Calculated properties

SnBi2Te4, ultrathin sheet
functional: GGA-PBEsol
EA: 4.4 eV